Computed values

formula; system; theory; remark; result
a-InGaZnO4 model prepared by cooling at 270 K/ps; "In atom (with a share of the trapped electrons; neighbours O at 2.10, 2.11, 2.12 and 2.51 Å; nearest metal Ga at 2.76 Å; 1.8 Å from the defect) at an O vacancy (charge 0; the missing O was bonded to 1 In, 1 Ga and 2 Zn; nearest metals Ga at 1.7 Å, In at 1.8 Å, Zn at 2.5 Å, Zn at 2.6 Å and Ga at 3.4 Å)"; HSE06 on r2SCAN geometries; "such values missed their lab check, which had only other elements; a learned potential made the glass"; "C_Q (e²qQ/h) of ¹¹⁵In -216 MHz; electric field gradient asymmetry parameter 0.84"
non-crystalline In–Ga–Zn oxide with [In]:[Ga]:[Zn] = 2:1:1; "In atom (bonded to 4 O and 1 H; to 5 O without the defect; 2.21 Å from the defect) at an O vacancy holding one H (charge +1; as H on metal; the missing O was bonded to 1 In, 1 Ga and 1 Zn; nearest metals Ga at 1.8 Å, In at 2.3 Å, Zn at 2.6 Å, Ga at 3.3 Å and Zn at 3.5 Å)"; LAK on r2SCAN geometries; "such values missed their lab check, which had only other elements; a learned potential made the glass"; C_Q (e²qQ/h) of ¹¹⁵In 319 MHz